Simulation summary

When tetragonal Co₂Fe₃Pd (P4/mmm, No. 123) is calculated with DFT (PBEsol), the lowest optical phonon frequency at Γ (imaginary shown as negative) is 99.33 1/cm.
We ran SevenNet-0 (machine-learned potential) on orthorhombic Al₂PdTi₃ (Cmmm, No. 65) and found that its lowest optical phonon frequency at Γ (imaginary shown as negative) is 87.87 1/cm.
When monoclinic Ag₂GeTe₃ (Cc, No. 9) is calculated with SevenNet-0 (machine-learned potential), the lowest optical phonon frequency at Γ (imaginary shown as negative) is 15.05 1/cm.
We ran DFT (PBEsol) on Ti4Ru5Ga (P4/mmm) and found that its lowest optical phonon frequency at Γ (imaginary shown as negative) is 68.42 1/cm.